Formula & Space group & Case & Functional & Result \\
\hline
V2NiGa & Immm & - & G₀W₀@r²SCAN & lifetime of electrons at 2 eV by G0W0 5.7 fs; inelastic mean free path of electrons at 2 eV by G0W0 1.46 nm; inelastic mean free path of electrons at 5 eV by G0W0 0.7 nm; lifetime of holes at 2 eV by G0W0 4.0 fs; inelastic mean free path of holes at 2 eV by G0W0 0.6 nm \\
A15 Nb₃Ir & - & - & G₀W₀@r²SCAN & lifetime of electrons at 2 eV by G0W0 5.9 fs; inelastic mean free path of electrons at 2 eV by G0W0 2.3 nm; inelastic mean free path of electrons at 5 eV by G0W0 0.7 nm; lifetime of holes at 2 eV by G0W0 6.3 fs; inelastic mean free path of holes at 2 eV by G0W0 1.62 nm \\
Ta2Si & I4/mcm & - & G₀W₀@r²SCAN & lifetime of electrons at 2 eV by G0W0 7.1 fs; inelastic mean free path of electrons at 2 eV by G0W0 3.9 nm; inelastic mean free path of electrons at 5 eV by G0W0 0.6 nm; lifetime of holes at 2 eV by G0W0 7.3 fs; inelastic mean free path of holes at 2 eV by G0W0 2.1 nm \\
Li₃Ag₆In & P2₁/m & - & G₀W₀@r²SCAN & lifetime of electrons at 2 eV by G0W0 7.9 fs; inelastic mean free path of electrons at 2 eV by G0W0 6.8 nm; inelastic mean free path of electrons at 5 eV by G0W0 1.67 nm; lifetime of holes at 2 eV by G0W0 7.7 fs; inelastic mean free path of holes at 2 eV by G0W0 6.1 nm \\
NaCl-type yttrium monosulfide & - & - & G₀W₀@r²SCAN & lifetime of electrons at 2 eV by G0W0 5.45 fs; inelastic mean free path of electrons at 2 eV by G0W0 4.5 nm; inelastic mean free path of electrons at 5 eV by G0W0 1.1 nm; lifetime of holes at 2 eV by G0W0 2.8 fs; inelastic mean free path of holes at 2 eV by G0W0 1.7 nm \\
Ta2S & Pbcm & - & G₀W₀@r²SCAN & lifetime of electrons at 2 eV by G0W0 7.0 fs; inelastic mean free path of electrons at 2 eV by G0W0 1.4 nm; inelastic mean free path of electrons at 5 eV by G0W0 0.3 nm; lifetime of holes at 2 eV by G0W0 8.3 fs; inelastic mean free path of holes at 2 eV by G0W0 1.2 nm \\
CaYZn₄ & Immm & - & G₀W₀@r²SCAN & lifetime of electrons at 2 eV by G0W0 4.6 fs; inelastic mean free path of electrons at 2 eV by G0W0 2.4 nm; inelastic mean free path of electrons at 5 eV by G0W0 0.8 nm; lifetime of holes at 2 eV by G0W0 2.6 fs; inelastic mean free path of holes at 2 eV by G0W0 2.1 nm \\
NiIrB & P2₁/m & start: r²SCAN & G₀W₀@r²SCAN & lifetime of electrons at 2 eV by G0W0 5.9 fs; inelastic mean free path of electrons at 2 eV by G0W0 3.8 nm; lifetime of holes at 2 eV by G0W0 2.8 fs; inelastic mean free path of holes at 2 eV by G0W0 0.6 nm; inelastic mean free path of electrons at 5 eV by G0W0 1.2 nm \\